Calculations on Ba2IrO4 [I4/mmm] (+3.6% shear strain between [100] and [001]) with r2SCAN yield a mean nearest-neighbour (NN) spacing of 2.214 angstrom, a minimum distance from O to its nearest neighbors of 2.005 angstrom and a longest center-to-vertex distance in the O coordination polyhedron of 2.059 angstrom.
Calculations on Al4GaP2As3 [I-4m2, tetragonal] with B3LYP yield a computed band-gap energy of 2.79 eV.
Calculations on Tl4HgCd3Cl4 [I-42m, tetragonal] (+1.2% biaxial strain in the (001) plane) with PET-OMat-S (machine-learned potential) (remark: without LO-TO splitting) yield a highest-frequency Γ mode without LO–TO splitting of 102 cm^-1.
Calculations on In3ZnPTeSe3 [P1, triclinic] with r2SCAN yield a CBM effective mass of 0.13 m0.